First-principles data

1. Ba₃Sc₄O₉ [No. 166], neutral vacancy on the Ba sublattice, 6c site (0, 0, 0.42), under Ba-rich conditions: DFT-r2SCAN formation energy 8.10 eV
2. BaTi₂O₅ [No. 62], neutral vacancy on the Ba sublattice, Ba-rich chemical potentials: DFT-r2SCAN formation energy 10.37 eV
3. Sc₂Cu₂In [No. 127], neutral vacancy on the In sublattice, In-rich chemical potentials: DFT-r2SCAN (remark: ends as Cu on In's site beside a vacancy of Cu) formation energy 2.29 eV
4. triclinic CuWO₄ [No. 2], neutral vacancy on the O sublattice, 2i, frac. coords. 0.28 0.95 0.91, μ_O at the O-rich limit: DFT-r2SCAN formation energy 3.08 eV
5. Zn₃V₂O₈ [No. 64], neutral vacancy on the O sublattice, Wyckoff site 8f, x = 0, y = 0.25, z = 0.23, O-rich chemical potential: DFT-r2SCAN formation energy 4.97 eV
6. Ba3NiRu2O9 [P63/mmc], neutral Ni vacancy, Ni-rich: r2SCAN+U formation energy 3.48 eV
7. orthorhombic LiBH₄, neutral vacancy on the Li sublattice, Li-rich chemical potentials: DFT-r2SCAN formation energy 4.53 eV
8. CaAl4O7 [C2/c], neutral O vacancy, site 8f at 0.12 0.25 0.65, O-rich: DFT-r2SCAN formation energy 6.46 eV